DFT results

Formula; Symmetry; System; Method; Result
TiTaAuC; R3m; -; TM; formation energy -0.59 eV per atom
Ba2Mg3O5; Immm; -; PBEsol; atomic volume 14.1 Å³/atom
KBrF6; R-3; in the KClF6 lattice; HSE06+BSE; "E_B of the lowest-lying direct exciton 2.511 eV; optical gap (lowest bright exciton) 3.409 eV; n(589 nm) with excitonic effects 1.798"
orthorhombic VIr; -; +2.4% strain applied along the [010] axis; r2SCAN; lowest zone-centre optic mode frequency (negative when imaginary) 117.0 cm-1